First-principles data

Task: estimate the DFT (PBE) result for L10 NiCu (space group P4/mmm).
Answer: mean magnitude of the group velocity on the Fermi surface 2.984 10⁵ m/s

Task: estimate the rSCAN result for CaCuOS (space group Pmmm).
Answer: mean magnitude of the group velocity on the Fermi surface 6.541 10⁵ m/s

Q: What does DFT (PBE) give for Cu3Au-type Pt₃Mn (remark: doubtful)?
A: The mean magnitude of the group velocity on the Fermi surface is 3.894 10⁵ m/s.

Q: What does r2SCAN meta-GGA give for V₂MoRu (space group #225) (at 6 GPa) (remark: doubtful)?
A: The mean magnitude of the group velocity on the Fermi surface is 3.133 10⁵ m/s.

Q: What does PBE+U+D3 give for AuBiO2 (space group P4mm)?
A: The mean magnitude of the group velocity on the Fermi surface is 2.266 10⁵ m/s.

Task: estimate the PBEsol+D3(BJ) result for InGaAsBi (space group P3m1).
Answer: mean magnitude of the group velocity on the Fermi surface 3.292 10⁵ m/s

Task: estimate the WC result for hcp iridium (space group #194) (+1.5% biaxial strain in the (11-20) plane) (remark: doubtful).
Answer: mean magnitude of the group velocity on the Fermi surface 5.135 10⁵ m/s

Task: estimate the DFT-LDA result for Sb (antimony) (space group #221).
Answer: mean magnitude of the group velocity on the Fermi surface 15.95 10⁵ m/s

Q: What does PBE+D4 give for NaGaOTe (space group R3m) (at 2 GPa) (remark: doubtful)?
A: The mean magnitude of the group velocity on the Fermi surface is 4.671 10⁵ m/s.

Q: What does WC give for CsCl-type LiAg (space group #221) (remark: doubtful)?
A: The mean magnitude of the group velocity on the Fermi surface is 8.776 10⁵ m/s.

Task: estimate the PBE+D3(BJ) result for CuIn (space group #221) (remark: doubtful).
Answer: mean magnitude of the group velocity on the Fermi surface 11.36 10⁵ m/s

Task: estimate the DFT (PBEsol) result for Ag₂CuSn (space group #156) (at 10 GPa).
Answer: mean magnitude of the group velocity on the Fermi surface 9.513 10⁵ m/s

Q: What does DFT (PBEsol) give for Fe3Cu (space group Cmmm) (remark: doubtful)?
A: The mean magnitude of the group velocity on the Fermi surface is 2.546 10⁵ m/s.

Q: What does r²SCAN+rVV10 give for L12 Fe₃Ni (space group #221) (remark: doubtful)?
A: The mean magnitude of the group velocity on the Fermi surface is 3.041 10⁵ m/s.

Task: estimate the DFT (PBEsol) result for AlZn (space group #187) (remark: doubtful).
Answer: mean magnitude of the group velocity on the Fermi surface 14.58 10⁵ m/s

Q: What does AM05 give for L12 Ni₃Mn (space group #221) (remark: doubtful)?
A: The mean magnitude of the group velocity on the Fermi surface is 2.140 10⁵ m/s.